Simulation summary

PBEsol on r²SCAN geometries predicts that Ir substituting for Ta in amorphous TaC (avg. over sites) (remark: not checked against measurements; a learned potential made the glass; some hops don't start from their lowest state; sites were chosen for an easy hop of the host's atom) has a migration barrier into a neighboring Ta vacancy of 0.72 eV.
PBEsol on HSE06 geometries predicts that the mean line of the regular Si atoms inside the amorphous SiO2 in a stack of SiO2 on Si(001) (model 4) (remark: one small model of the interface; the frozen core made Si's shifts 12% too large in test molecules) has an RMS deviation of per-atom initial-state Si 2p shifts from their mean of 0.15 eV.
scalar-relativistic r²SCAN predicts that the isolated neutral Li–Hg diatomic system (classical trajectories on the repulsive branch of the lowest potential curve found, Li impinging on stationary Hg, laboratory impact energy) (remark: not checked against measurements) has a nuclear contribution to the stopping cross section at 103 eV of 15.7 eV Å², a nuclear contribution to the stopping cross section at 310 eV of 24.9 eV Å², a nuclear contribution to the stopping cross section at 1035 eV of 37.0 eV Å² and a nuclear contribution to the stopping cross section at 3104 eV of 46.9 eV Å².
one-shot HSE06 on r²SCAN+rVV10 orbitals and geometries gives a substrate-free ZrO2 film 5 cation layers thick, cut parallel to the (101) plane of the tetragonal P42/nmc crystal (indexed to lattice parameters 3.6, 3.6 and 5.2 Å, both faces N-substituted, each with 1 × (2 N for 3 O) per 45 Å² cell) (remark: not checked against measurements; it may have no barrier to the lower form; only metastable; the k-mesh can miss a band edge) an electron affinity Eea of the termination with the higher vacuum energy, using the bulk conduction band edge of 2.21 eV and an E_vac − E_CBM(bulk) at the face with the lower vacuum level of 1.86 eV.
HSE06 ΔSCF on r²SCAN+rVV10 geometries predicts that a C atom (in C6H20HfLaN3O2; bonded to 3 H and N; one of 5 alike) of the adsorbed product of the step La-O-H* + Hf(NMe2)4 → La-O-Hf(NMe2)3* + HNMe2 (earlier: LaCp3 binds at O-H and loses Cp as CpH, then H2O replaces the grafted group's Cp with OH, releasing CpH (twice)) on α-cristobalite SiO2(101) with 4.9 single silanols per nm² (coverage 0.61 per nm²) (remark: not checked against measurements; the product may have lower forms) has a C 1s binding energy shift relative to C bonded to 3 H and one N in gas-phase TDMAH of 0.14 eV.
harmonic transition-state theory on RPBE//rev-vdW-DF2 gives the reaction CH3NCH2* → CH3NCH* + H* on Ni-terminated δ-Ni2Si(100) (axes b < a < c) a lg(k_fwd/s⁻¹) at 200 °C of 7.8, a lg(k_fwd/s⁻¹) at 300 °C of 8.5, a lg(k_fwd/s⁻¹) at 400 °C of 9.1, a log10(k_rev/s⁻¹) at 300 °C, per site at unit coverages of 9.0 and a reactive sticking coefficient at 300 °C (log10) of -1.5.
r²SCAN on r²SCAN+rVV10 geometries gives bare WC(0001), ending in W a vacuum work function of 5.11 eV.
PBE0-D3(BJ) on r²SCAN+rVV10 geometries predicts that the reaction Ge-S + HF → Ge-F + H-S of one molecule with one Ge-S bond in amorphous phase of GeS2 (for one representative 2.27 Å Ge–S bond, attacked Ge coordinated by 4 S, leaving S by 2 Ge, Ge–S–Ge angle 82°) (remark: not checked against measurements; a learned potential made the glass) has a ΔE(free molecule + empty glass → pre-reaction complex) of -0.24 eV.
CCSD(T)//ωB97X-D3(BJ) predicts that the gas-phase dissociative electron attachment e⁻ + InH(NEtMe) → In(NEtMe)⁻ + H (remark: not checked against measurements) has a 0 K thermochemical threshold energy of 0.90 eV.
RPBE + defect scattering theory gives a nitrogen interstitial defect in WSi2 (tungsten silicide) in I4/mmm (remark: not checked against measurements; only the initial slope, as a whole at.% may add far less) a direction-averaged residual resistivity per atomic percent in the dilute limit of 83.4 μΩ cm per at.%.
r²SCAN+rVV10 gives the reaction C4H9S* + H* → BuSH at a full inhibitor layer of butanethiol (bound by BuSH + OH* → C4H9S* + H2O; 2.7 per nm²) on amorphous TiO2 surface bearing 4.1 OH groups per nm² (simulation cell cross-section 1.46 nm²) (remark: this method missed its lab check on layers' densities and losses; a higher saddle may lie on the way; one patch of a glass that a learned potential made; the reference surface relaxed to a lower form) an energy barrier to reaction of 0.85 eV.
r2SCAN gives the recoil ejection of AlF from the surface of fluorinated α-Al2O3(1-102), with 8.2 terminal F and 8.2 bridging F per nm² (kick along the outward normal to the group AlF as a whole with ligands that it shared with its neighbours, which has 5 Al-O and 2 F-Al bonds to the surface and whose Al lies 3.19 Å below the highest atom, 1.22 nm² cell at 0 K) a mean length of its Al-O bonds to the surface (before the kick) of 1.90 Å, a mean length of its F-Al bonds to the surface (before the kick) of 1.94 Å, a Al-F bond length within the group (before the kick) of 1.94 Å, a summed Bader atomic charges of the moiety before the momentum kick of 1.61 e, an initial Bader charge of the Al recoil atom of 2.51 e and a mean Bader charge on the bonded Al neighbors before the kick of 2.52 e.
detailed balance with unit sticking on optB88-vdW//rev-vdW-DF2 gives HCHO on the silicon-terminated (021) surface of C49-phase TiSi2 (lattice parameters a < c < b) (remark: the same calculation in rev-vdW-DF2 missed its lab check on binding energies; the surface itself rearranges) a log10 of the desorption rate constant in s⁻¹ at 200 °C of -2.3, a log10 of the desorption rate constant in s⁻¹ at 300 °C of 1.2 and a log10 of the desorption rate constant in s⁻¹ at 400 °C of 3.5.
rev-vdW-DF2 gives the reaction Nb(CH3)3Cl2(g) + 3/2 Si2H6(g) → NbSi2(s) + SiCl2(g) + 3 H2(g) + 3 CH4(g) (remark: this method missed its lab check, putting depositions too far uphill) a reaction energy from total electronic energies of -3.66 eV, a reaction free energy ΔG(T = 200 °C, pi = 1 bar for each gas) of -5.79 eV, a reaction free energy ΔG(T = 300 °C, pi = 1 bar for each gas) of -6.24 eV and a reaction free energy ΔG(T = 400 °C, pi = 1 bar for each gas) of -6.68 eV.
rev-vdW-DF2 predicts that hexagonal VB2 (remark: not checked against measurements) has a harmonic-level free energy change on formation from the elements at 200 °C of -0.735 eV per atom, a harmonic-level free energy change on formation from the elements at 300 °C of -0.731 eV per atom and a harmonic-level free energy change on formation from the elements at 400 °C of -0.728 eV per atom.
rev-vdW-DF2 gives F at a subsurface interstitial site of Si-terminated Mo3Si(110) (1.5 × 10¹⁴ F atoms/cm², most stable position down to a depth of 2.15 Å) a lowest of the three vibrational frequencies of F (host atoms fixed) of 223 1/cm, a middle of three vibrational eigenfrequencies with only the F atom free to move of 299 1/cm and a F vibrational frequency (highest of three modes, frozen lattice) of 396 1/cm.